| Formula | Space group | Case | Functional | Cell volume per atom [Å^3/atom] |
|---|---|---|---|---|
| tetragonal GaBAs2 | P-4m2 | pressurized to 12 GPa | r2SCAN meta-GGA | 16.3 |
| tetragonal Sr2Ca | I4/mmm | - | DFT (PBEsol) | 47.9 |
| rhombohedral La4Hg3Ga | R-3m | - | HSEsol+SOC | 28.1 |
| tetragonal SrMg2H6 | P4/mmm | pressurized to 16 GPa | MACE-MPA-0 (machine-learned potential) | 10.1 |